crystal, space group, method, remark, mixing enthalpy with respect to Fm-3m ScN and Fm-3m ScC [meV atom⁻¹]
tetragonal CNSc2, P4/mmm, WC, doubtful: it includes the strain energy of another functional's geometry, 34.48